The Mg(Al)–B(Al) center in 2H-AlN (charge +1, spin 1, about Cs symmetry, nucleus: Al with 4 N at 1.87 to 1.91 Å, 5.88 Å from the atom with the most spin, mean of 2 alike) was studied in r²SCAN on HSE06 geometries, where its quadrupole coupling eQVzz/h of ²⁷Al equals 4.80 MHz and its net spin on the atom (in its Voronoi cell) equals -0.005 electrons.